Simulation summary

## Li2CuW2O8 (P-1, no. 2), uniaxial [100] strain of -3%
PBE results
net magnetization: 0.08 μ_B/atom